DFT results

Calculations on an Ag_Sb[0] center (site 1 of 2) in AgSbTe2 (space group P-3m1, no. 164) (36-atom simulation cell, with respect to the elemental phases) with HSE06 hybrid DFT (remark: doubtful: it includes the strain energy of another functional's geometry) yield an E_f of -1.01 eV.